PBEsol on r2SCAN geometries predicts that Li substituting for Ir in amorphous Ir45Ta55 (average over sites) (remark: not checked against measurements; a learned potential made the glass; only 1 site gave a value; sites were chosen for an easy hop of the host's atom) has a barrier to hop into a neighbouring Ir vacancy of 1.08 eV.